DFT results

## ruthenium monosilicide (P63/mmc, No. 194), initially wurtzite
PBE results
energy relative to the P213 phase: 603.6 meV atom⁻¹

## iron monosilicide (F-43m, No. 216)
MACE-MPA-0 (machine-learned potential) results
energy relative to the P213 phase: 1171 meV atom⁻¹

## cobalt monosilicide (P63/mmc, No. 194), initially wurtzite
MACE-MPA-0 (machine-learned potential) results
energy relative to the P213 phase: 671.0 meV atom⁻¹

## α-quartz silica
r2SCAN results
remark: doubtful: it includes the strain energy of another functional's geometry
energy relative to the P213 phase: -7.91 meV atom⁻¹